{"formula": "Hf2SnN MAX phase", "sg": "P63/mmc", "case": "(10-12) surface", "xc": "r2SCAN", "work function [eV]": 3.86}
{"formula": "trigonal Li2Mg3Al2Te2Se5", "sg": "P-3m1", "xc": "r2SCAN", "energy of formation [eV per atom]": -1.15}